Computed values

| Compound | Symmetry | System | Functional | Remark | Surface energy [J/m2] |
|---|---|---|---|---|---|
| Ba4InO | Cmcm, orthorhombic | (130)-oriented surface | r2SCAN+rVV10 | perhaps lowered by a distortion | 0.49 |
| As2Se7Sr10 | Pnnm, orthorhombic | (010)-oriented surface | r2SCAN | - | 0.54 |
| MgSe3Zn2 | Cmc21, orthorhombic | (110)-oriented surface | r2SCAN | - | 0.40 |
| Hf3TaOs2N | Fd-3m | (210) surface | r2SCAN | - | 2.91 |
| GeIrLiO4 | P4122, tetragonal | (001)-oriented surface | r2SCAN | - | 1.29 |
| Ba24BeHf5O36 | P-1, triclinic | (1-11)-oriented surface | r2SCAN | - | 0.62 |
| Ba2La2O5 | P-3m1, trigonal | (0001)-oriented surface | r2SCAN+rVV10 | - | 0.13 |
| Ga2SiTe | I-42d, tetragonal | (211)-oriented surface | r2SCAN+rVV10 | - | 0.84 |